Mn2AlSb (space group P21), (100) surface, 14.8 Å film by r2SCAN (remark: doubtful: it includes the strain energy of another functional's geometry) → γ_surf 0.49 J/m2
HfWC (hafnium tungsten carbide) (space group P3m1, trigonal), (11-20)-oriented surface, 6.2 Å thin film by PBEsol → γ_surf 3.27 J/m2
TiGeSi (space group F222), (110) surface, 6.3 Å film by PET-MAD-S 1.6 (machine-learned potential) → γ_surf 1.62 J/m2
antifluorite K2Se, (111)-oriented surface, 17.2 Å thin film by LDA → γ_surf 0.22 J/m2
ordered Ba0.75Sr0.25 (space group Fm-3m, cubic), (110)-oriented surface, 10.3 Å thin film by PBEsol → γ_surf 0.37 J/m2
bcc Sr, (311)-oriented surface, 5.1 Å thin film by PBEsol → γ_surf 0.43 J/m2
TiHfCN (space group P4/mmm, tetragonal), (110)-oriented surface, 4.5 Å thin film by LDA (remark: doubtful: it includes the strain energy of another functional's geometry) → γ_surf 2.01 J/m2
ZrC (zirconium carbide) (space group R3m, rhombohedral), (11-20)-oriented surface, 8.2 Å thin film by PET-MAD-S 1.6 (machine-learned potential) → γ_surf 2.16 J/m2; vs measured: ZrC (Fm-3m): mean surface energy 0.9 J/m²
MnNiP (manganese nickel phosphide) (space group Pnma, orthorhombic), (010)-oriented surface, 3.4 Å thin film by LDA (remark: doubtful: it includes the strain energy of another functional's geometry) → γ_surf 2.22 J/m2
alpha-Rh2O3, (0001)-oriented surface, 4.7 Å thin film by WC (remark: doubtful: it includes the strain energy of another functional's geometry) → γ_surf 1.28 J/m2
IrGe (iridium germanide) (space group Pnma, orthorhombic), (001)-oriented surface, 6.3 Å thin film by r2SCAN+rVV10 (remark: doubtful: it includes the strain energy of another functional's geometry) → γ_surf 1.88 J/m2
WRh3 (space group P63/mmc), (0001) surface, 4.4 Å film by PBEsol (remark: doubtful: it includes the strain energy of another functional's geometry) → γ_surf 2.81 J/m2
Si2GeSn (space group Cm), (010) surface, 10.3 Å film by PET-OMat-S (machine-learned potential) → γ_surf 0.46 J/m2
intermetallic CoAuIn4 (space group R-3m, rhombohedral), (11-20)-oriented surface, 4.5 Å thin film by MACE-MPA-0 (machine-learned potential) → γ_surf 0.69 J/m2
ReSTe (space group F-43m, cubic), (001)-oriented surface, 15.1 Å thin film by r2SCAN (remark: doubtful: it includes the strain energy of another functional's geometry) → γ_surf 0.55 J/m2
sanmartinite (ZnWO4), (001)-oriented surface, 7.4 Å thin film by PET-OMat-S (machine-learned potential) → γ_surf 1.11 J/m2
MgScGaO4 (space group R3m), (11-20) surface, 6.6 Å film by PBE (remark: doubtful: it includes the strain energy of another functional's geometry) → γ_surf 1.10 J/m2
Mo3TlTe3 (molybdenum thallium telluride) (space group P63/m, hexagonal), (0001)-oriented surface, 9.1 Å thin film by MACE-MPA-0 (machine-learned potential) → γ_surf 0.64 J/m2
intermetallic TiCoNi2Al2 (space group P3m1, trigonal), (11-20)-oriented surface, 8.2 Å thin film by vdW-DF2 (remark: doubtful: it includes the strain energy of another functional's geometry) → γ_surf 1.51 J/m2
Cr2GaC MAX phase (space group P63/mmc), (10-10) surface, 12.3 Å film by PBEsol → γ_surf 2.84 J/m2
W2MoSi6 (tungsten molybdenum silicide) (space group C2/m, monoclinic), (001)-oriented surface, 13.4 Å thin film by WC (remark: doubtful: it includes the strain energy of another functional's geometry) → γ_surf 3.08 J/m2
Ga2AlAsSb2 (space group Imm2, orthorhombic), (100)-oriented surface, 8.6 Å thin film by PBE → γ_surf 0.50 J/m2
Hf2NbN3 (hafnium niobium nitride) (space group Immm, orthorhombic), (001)-oriented surface, 9.5 Å thin film by PBE (remark: doubtful: it includes the strain energy of another functional's geometry) → γ_surf 2.70 J/m2
SrFe2As2 (strontium iron arsenide) (space group I4/mmm, tetragonal), (101)-oriented surface, 11.3 Å thin film by PBE (remark: doubtful) → γ_surf 1.23 J/m2